DFT results

Calculations on the hafnium platinum sulfide HfPtS4 in P2/m, #10 (ε_biax = +1.6% in the (100) plane) with PBE+D3(BJ) (remark: without LO-TO splitting) yield a highest phonon wavenumber at q = 0 (without LO–TO splitting) of 341 cm^-1.
With DFT (PBEsol), we obtain for ordered Sr0.5Ca0.5ZrO3 in P4/mmm, #123 (remark: without LO-TO splitting) a highest phonon wavenumber at q = 0 (without LO–TO splitting) of 803 cm^-1.